First-principles data

With ωB97X-D3(BJ), we obtain for the gas-phase abstraction Cu(hfac)(cod) + H → Cu(cyclo[CH2CH2CHCHCH2CHCHCH])(hfac) + H2 (cod: 1,5-cyclooctadiene, hfac: hexafluoroacetylacetonate) a reaction entropy at 298 K and 1 bar of 24.9 J/(mol K) and a zero-point contribution to the reaction enthalpy of -9.9 kJ/mol. Calculations on the vapor-phase ligand metathesis of VOCl<sub>3</sub> with AlI<sub>3</sub> giving VOCl<sub>2</sub>I and AlClI<sub>2</sub> with ωB97X-D3(BJ) yield a reaction entropy at 298 K and 1 bar of 20.8 J/(mol K) and a zero-point contribution to the reaction enthalpy of -0.2 kJ/mol. With ωB97X-D3(BJ), we obtain for the gas-phase protolysis Ru(Me-amd)2(CO)2 + HCOOH → Ru(Me-amd)(HCOO)(CO)2 + HMe-amd (HMe-amd: N,N'-dimethylacetamidine, Me-amd: N,N'-dimethylacetamidinate) a reaction entropy at 298 K and 1 bar of 12.5 J/(mol K) and a zero-point contribution to the reaction enthalpy of 3.9 kJ/mol. With PBE0-D3(BJ), we obtain for the gas-phase reaction Mn(CF3)(CO)5 → Mn(CF3)(CO)4 + CO (remark: this method missed its lab check) a reaction entropy at 298 K and 1 bar of 161 J/(mol K).